{"compound": "LiNbO2", "space_group": "P63/mmc", "method": "r2SCAN", "electronic permittivity": 8.26, "lowest optical vibration [cm⁻¹]": 71, "highest vibration at Γ, with the longitudinal shift [cm⁻¹]": 733, "frequency of Li in step with its own copies [cm⁻¹]": 351}
{"compound": "PbB₂O₃F₂", "space_group": "P31m, No. 157", "method": "r2SCAN", "electronic permittivity": 3.24, "lowest optical vibration at Γ [cm⁻¹]": 101, "highest vibration at Γ, with the longitudinal shift [cm⁻¹]": 1143, "mean frequency of the polar vibrations [cm⁻¹]": 118}
{"compound": "calcium tetrafluoroberyllate", "space_group": "I4₁/amd, No. 141", "method": "r2SCAN", "electronic permittivity": 2.03}
{"compound": "CsZn₄P₃", "space_group": "P4/mmm, No. 123", "method": "r2SCAN", "electronic permittivity": 8.58, "lowest optical vibration at Γ [cm⁻¹]": 50, "highest vibration at Γ, with the longitudinal shift [cm⁻¹]": 319, "mean frequency of the polar vibrations [cm⁻¹]": 120}
{"compound": "KBiO₂", "space_group": "Cm, No. 8", "method": "r2SCAN", "electronic permittivity": 4.56, "lowest optical vibration at Γ [cm⁻¹]": 70, "highest vibration at Γ, with the longitudinal shift [cm⁻¹]": 517, "mean frequency of the polar vibrations [cm⁻¹]": 99}
{"compound": "In₃Te₄Cl", "space_group": "Cm, No. 8", "method": "r2SCAN", "electronic permittivity": 7.25}
{"compound": "KAg₂PS₄", "space_group": "I4̄2m, No. 121", "method": "r2SCAN", "electronic permittivity": 5.36, "lowest optical vibration at Γ [cm⁻¹]": 22, "highest vibration at Γ, with the longitudinal shift [cm⁻¹]": 547}
{"compound": "RbAgTa₂O₆", "space_group": "R3m, No. 160", "method": "r2SCAN", "electronic permittivity": 5.33, "lowest optical vibration [cm⁻¹]": 58, "highest vibration at Γ, with the longitudinal shift [cm⁻¹]": 921, "frequency of Ag in step with its own copies [cm⁻¹]": 61}
{"compound": "NaBeN", "space_group": "Cmce, No. 64", "method": "r2SCAN", "electronic permittivity": 4.03, "lowest optical vibration [cm⁻¹]": 92, "highest vibration at Γ, with the longitudinal shift [cm⁻¹]": 1068, "polar coupling factor 1/ε∞ − 1/ε0": 0.133}
{"compound": "Ba₃Pb₆As₄S₁₅", "space_group": "R3m, No. 160", "method": "r2SCAN", "electronic permittivity": 7.63}
{"compound": "Rb₂Na₃(CN₂)₂(N₃)", "space_group": "Fmmm, No. 69", "method": "PBEsol", "electronic permittivity": 2.89, "lowest optical vibration at Γ [cm⁻¹]": 61, "highest vibration at Γ, with the longitudinal shift [cm⁻¹]": 2181, "frequency of Na in step with its own copies [cm⁻¹]": 166}
{"compound": "CsSbS₂", "space_group": "C2/c, No. 15", "method": "r2SCAN", "electronic permittivity": 4.34, "lowest optical vibration at Γ [cm⁻¹]": 23, "highest vibration at Γ, with the longitudinal shift [cm⁻¹]": 353}
{"compound": "tantalum oxydichloride", "space_group": "C2/m, No. 12", "method": "r2SCAN", "electronic permittivity": 4.74}
{"compound": "Na4HgAs2", "space_group": "R-3m", "method": "r2SCAN", "electronic permittivity": 5.84}
{"compound": "K3Au3As2", "space_group": "R-3m", "method": "r2SCAN", "electronic permittivity": 8.75}
{"compound": "Sr₂AlHO₃", "space_group": "I4mm, No. 107", "method": "r2SCAN", "electronic permittivity": 3.53, "lowest optical vibration at Γ [cm⁻¹]": 132, "highest vibration at Γ, with the longitudinal shift [cm⁻¹]": 1011, "mean frequency of the polar vibrations [cm⁻¹]": 289}
{"compound": "LaWN3", "space_group": "R3c", "method": "r2SCAN", "electronic permittivity": 11.50, "lowest optical vibration at Γ [cm⁻¹]": 87, "highest vibration at Γ, with the longitudinal shift [cm⁻¹]": 983}
{"compound": "celestine (strontium sulphate)", "space_group": "Pnma, No. 62", "method": "HSE06", "electronic permittivity": 2.58, "lowest optical vibration at Γ [cm⁻¹]": -34, "highest vibration at Γ, with the longitudinal shift [cm⁻¹]": 1290}
{"compound": "Cs₂HgO₂", "space_group": "I4/mmm, No. 139", "method": "r2SCAN", "electronic permittivity": 3.10, "lowest optical vibration at Γ [cm⁻¹]": 50, "highest vibration at Γ, with the longitudinal shift [cm⁻¹]": 680}
{"compound": "Sn₂SeBr₂", "space_group": "C2/m, No. 12", "method": "r2SCAN", "electronic permittivity": 7.83}
{"compound": "KAlSiO₄", "space_group": "I4̄, No. 82", "method": "r2SCAN", "electronic permittivity": 2.28, "lowest optical vibration at Γ [cm⁻¹]": 94, "highest vibration at Γ, with the longitudinal shift [cm⁻¹]": 1116, "mean frequency of the polar vibrations [cm⁻¹]": 158}
{"compound": "NaAuTe", "space_group": "Cmcm, No. 63", "method": "r2SCAN", "electronic permittivity": 6.29, "lowest optical vibration at Γ [cm⁻¹]": -20, "highest vibration at Γ, with the longitudinal shift [cm⁻¹]": 194}
{"compound": "PbHfS3", "space_group": "R3c", "method": "r2SCAN", "electronic permittivity": 9.70}
{"compound": "KBrF₂", "space_group": "R3̄m, No. 166", "method": "HSE06", "electronic permittivity": 2.06, "lowest optical vibration at Γ [cm⁻¹]": 96, "highest vibration at Γ, with the longitudinal shift [cm⁻¹]": 522}
{"compound": "CuC₄N₃", "space_group": "Cc, No. 9", "method": "r2SCAN", "electronic permittivity": 2.97, "lowest optical vibration at Γ [cm⁻¹]": 27, "highest vibration at Γ, with the longitudinal shift [cm⁻¹]": 2304}
{"compound": "NaGa₂AlF₆", "space_group": "Fm3̄m, No. 225", "method": "r2SCAN", "electronic permittivity": 2.99, "lowest optical vibration at Γ [cm⁻¹]": -55, "highest vibration at Γ, with the longitudinal shift [cm⁻¹]": 634}
{"compound": "β-Ga2O3", "space_group": "C2/m", "method": "r2SCAN", "electronic permittivity": 3.76, "observed": "electronic permittivity 3.7 (square of refractive index)"}
{"compound": "CsRb2I6Br", "space_group": "C2/m", "method": "r2SCAN", "electronic permittivity": 4.09}
{"compound": "CsPbClF2", "space_group": "P4mm", "method": "r2SCAN", "electronic permittivity": 3.00}
{"compound": "CaPb₃Br₈", "space_group": "Pm3̄m, No. 221", "method": "r2SCAN", "electronic permittivity": 4.71}
{"compound": "PbTiF₆", "space_group": "R3̄m, No. 166", "method": "r2SCAN", "electronic permittivity": 3.08, "lowest optical vibration at Γ [cm⁻¹]": -48, "highest vibration at Γ, with the longitudinal shift [cm⁻¹]": 681}
{"compound": "LiRaF3", "space_group": "P4/nmm", "method": "HSE06", "electronic permittivity": 2.33, "lowest optical vibration at Γ [cm⁻¹]": 56, "highest vibration at Γ, with the longitudinal shift [cm⁻¹]": 609}